Computed values

BiCuSr (I4₁md, #109) / r²SCAN+D3(BJ) / electronic DOS in a window of about ±0.2 eV centered on the Fermi energy: 0.210 states/eV per atom
SrAuAs (P-6m2), on the lattice of SrAuP / vdW-DF-cx / electronic DOS in a window of about ±0.2 eV centered on the Fermi energy: 0.232 states/eV per atom
rhombohedral NiPrO₃ / PBEsol+U (remark: doubtful: the run may have ended in a false, metastable or unconverged electronic or spin state) / electronic DOS in a window of about ±0.2 eV centered on the Fermi energy: 0.894 states/eV per atom / maximum local spin moment: 1.673 μB
BeSr₂Sb₂ (Cmc2₁, #36) / GGA-PBEsol / electronic DOS in a window of about ±0.2 eV centered on the Fermi energy: 0.102 states/eV per atom / modulus of rigidity (Hill average): 18.94 GPa / Hill-averaged Young's modulus: 48.12 GPa / ν_VRH: 0.271 / longitudinal wave velocity of the polycrystalline aggregate: 3.609 km s⁻¹ / v_t (polycrystal): 2.024 km s⁻¹
Cu₇Ag (P4/mmm, #123) / OFR2 / electronic DOS in a window of about ±0.2 eV centered on the Fermi energy: 0.295 states/eV per atom
Ni₄PtZr (F-43m, #216) / DFT-LDA / electronic DOS in a window of about ±0.2 eV centered on the Fermi energy: 1.024 states/eV per atom
AlCr₃ (Pm-3n, #223), keeping the Cr₃Si lattice / GGA-PBEsol / electronic DOS in a window of about ±0.2 eV centered on the Fermi energy: 0.647 states/eV per atom / maximum local spin moment: 0.000 μB
RhMnHf₂ (P4/mmm, #123), uniaxial strain ε = +0.8% along [110] / HSE06 hybrid DFT / electronic DOS in a window of about ±0.2 eV centered on the Fermi energy: 0.221 states/eV per atom / average Fermi velocity: 4.703 10⁵ m/s / strain energy: 0.791 meV/atom / axial stress under uniaxial loading (tensile positive): 1.950 GPa